At the DFT-HSE06 level, V_N defect in the interface region of Si3N4 on GaN(1-100) (5.2 Å into the amorphous Si3N4 from interface 2, at a site bonded to 3 Si) (remark: one site in one model) shows a net spin magnetic moment in charge state 0 of 1 Bohr magnetons, a shortest Si–Si internuclear distance across the vacancy with defect charge q = 0 of 2.30 Å and a largest Hirshfeld-projected spin on any one atom, an Si atom, charge state 0 of 0.52 Bohr magnetons.
At the ωB97X-D3(BJ) level, the vapor-phase ligand metathesis of AlH(CH3)Cl with SiH4 giving AlH2Cl and SiH3CH3 shows a first reactant's reacting Al–C bond length of 1.94 Å, an Al-C Mayer BO (reacting bond, reactant 1) of 1.10, a Hirshfeld atomic charge on aluminum in reactant 1 of 0.55 e, a separation between the Si and H atoms of the second reactant's reacting bond of 1.48 Å, a MBO of the reacting Si–H bond in reactant 2 of 0.96 and a q_Hirshfeld(Si) in reactant 2 of 0.29 e.